Within DFT-r2SCAN, Nb2CS MAX phase is found to have a net magnetization of 0.0 μB per atom.